Simulation summary

Crystal, Symmetry, Method, Remark, Result
ordered Cs0.75Rb0.25Br2, "Cm, No. 8", r2SCAN+SOC, doubtful, electron effective mass m* 1.17 m0
TlCaO6Cl, "P312, No. 149", DFT-r2SCAN, -, formation energy from the elements -0.48 eV/atom
OsTaLiGe, "F-43m, No. 216", WC, -, formation energy from the elements -0.34 eV/atom
Au3La3SbP2H3, "R3, No. 146", DFT-r2SCAN, -, frequency of the lowest Γ-point optical mode (negative values denote imaginary frequencies) 50.88 cm^-1